the Ga + As system (two neutral atoms in free space) (lowest-energy electronic solution found, classical scattering integral over the repulsive part of the pair potential, energy as ECM) was studied in scalar-relativistic r2SCAN (remark: not checked against measurements), where its σMT(E = 100 eV) equals 3.67 Å², its σMT(E = 300 eV) equals 2.34 Å², its σMT(E = 1000 eV) equals 1.32 Å² and its σMT(E = 3000 eV) equals 0.679 Å².